DFT results

According to DFT (r2SCAN), La2ZnPtO6 [P21/c] has a bulk modulus B of 165 GPa.
According to DFT (r2SCAN), ZnSm [Pm$\bar{3}$m, cubic] has an electronic density of states at the Fermi level N(E$_F$) of 1.10 per eV per atom.
At the DFT (r2SCAN) level, Cu$_3$Nd$_3$Sb$_4$ [I$\bar{4}$3d, cubic] shows an atomic volume of 23.2 Å3/atom.
At the r2SCAN+U level, BaSr4Mo5O15 [P4/mmm] shows an atomic volume of 13.1 Å3/atom.
According to r2SCAN+U+rVV10, CH$_{10}$Cl$_3$MnNO$_2$ [P2$_1$/c, monoclinic] has a G of 8.9 GPa, a modulus of elasticity of 23.4 GPa, a lateral contraction ratio ν of 0.31, a density of 1.94 g/cc, a bulk modulus of 19.3 GPa and a universal anisotropic index of 0.71.
At the DFT (r2SCAN) level, Ti$_2$Ge [I4/mcm, tetragonal] shows a 11 component of the elastic stiffness tensor in Voigt notation of 247 GPa, a 12 component of the elastic stiffness tensor in Voigt notation of 87.8 GPa, a 13 component of the elastic stiffness tensor in Voigt notation of 75.3 GPa, a 33 component of the elastic stiffness tensor in Voigt notation of 281 GPa, a 44 component of the elastic stiffness tensor in Voigt notation of 120 GPa and a 66 component of the elastic stiffness tensor in Voigt notation of 87.0 GPa.
At the r2SCAN+rVV10 level, Mg6GaBi3 [Pbam] shows a ħω_p of 2.83 eV, an rms electron group velocity at E$_F$ of 7.08 ×10⁵ m/s, an interconnect figure of merit ρλ of 46.1 ×10⁻¹⁶ Ω m², a plasma frequency along the direction where it is lowest of 1.33 eV, a highest plasma frequency ω$_p$ in any direction of 4.34 eV and a ρλ product along the best axis of 21.0 ×10⁻¹⁶ Ω m².
At the r2SCAN+rVV10 level, SnIn$_4$CaSe$_8$ [R3m, rhombohedral] shows a ratio of absorption cross-section to particle volume for a small sphere suspended in water at wavelengths of 400 to 700 nm of 4.9 μm²/μm³ and a ratio of absorption cross-section to particle volume for a small sphere suspended in water at wavelengths of 700 to 1350 nm of 1.8 μm²/μm³.
At the r2SCAN+rVV10 level, C$_{22}$H$_{22}$N$_4$ [P$\bar{1}$, triclinic] shows an electron effective mass for density of states calculations of 5.5 m_0, a 300 K effective density of conduction-band states N$_C$ of 3.2e+20 cm⁻³, an energy separation between the two lowest conduction bands of 0.16 eV, a valence-band hole effective mass of 8.6 m_0, a hole density-of-states effective mass of 7.8 m_0 and a valence-band effective DOS at 300 K of 5.5e+20 cm⁻³.
At the r2SCAN+rVV10 shifted to the HSE06 gap level, NpBr$_4$F [I4/m, tetragonal] shows a calculated onset energy in excess of the band gap E$_g$ of 0.16 eV, an E$_{onset}$ (direct absorption, α = 10/μm) of 2.11 eV, a direct-transition absorption coefficient α(589 nm) of 9.8 per μm and an ideal solar conversion efficiency of a 0.5 micron thick PV cell without phonon-assisted absorption of 24.0 %.
At the DFT (r2SCAN) level, type-I clathrate Ba$_3$NaSi$_{23}$ shows a ħω_p of 1.70 eV, an rms electron group velocity at E$_F$ of 2.43 ×10⁵ m/s and an interconnect figure of merit ρλ of 44.4 ×10⁻¹⁶ Ω m².
According to DFT (r2SCAN), cubic antiperovskite ZnNi$_3$N has a G of 76.1 GPa, a modulus of elasticity of 204 GPa, a lateral contraction ratio ν of 0.34, a density of 8.21 g/cc, a bulk modulus of 216 GPa and a universal anisotropic index of 0.62.
According to DFT (r2SCAN), V$_4$SrRb$_2$O$_{12}$ [P4/nbm, tetragonal] has a convex hull distance ΔE$_{hull}$ of 2 meV/atom, a cohesive energy of the solid of 5.64 eV/atom and a density of 3.23 g/cc.
At the r2SCAN+rVV10 level, C$_8$H$_{20}$Cu$_3$N$_2$O$_{14}$P$_4$ [P$\bar{1}$, triclinic] shows a 24 component of the elastic stiffness tensor in Voigt notation of 9.6 GPa, a 25 component of the elastic stiffness tensor in Voigt notation of -12.1 GPa, a 26 component of the elastic stiffness tensor in Voigt notation of -13.7 GPa, a 34 component of the elastic stiffness tensor in Voigt notation of 6.6 GPa, a 35 component of the elastic stiffness tensor in Voigt notation of -4.2 GPa and a 36 component of the elastic stiffness tensor in Voigt notation of -5.1 GPa.
According to DFT (r2SCAN), In$_2$Au$_2$Mg$_2$Ca [R$\bar{3}$m, rhombohedral] has an unscreened Drude plasma frequency ħω_p of 5.64 eV, a lowest of the three principal unscreened plasma energies of 5.25 eV, an energy of the lowest plasmon mode of 10.50 eV, a −ε$_1$/ε$_2$ at 633 nm of 0.82, an absorptance averaged over the solar spectrum in the opaque limit of 33 % and a daylight transmittance of a 10 nm film of 43 %.
According to DFT (r2SCAN), Ba2AgAu3Sn4 [P-4m2] has an interband ε$_2$ at 0.5 eV of 58, an interband ε$_2$ at 0.75 eV of 27, an interband ε$_2$ at 1 eV of 20, an interband ε$_2$ at 1.25 eV of 20, an interband ε$_2$ at 1.5 eV of 18 and an interband ε$_2$ at 2 eV of 11.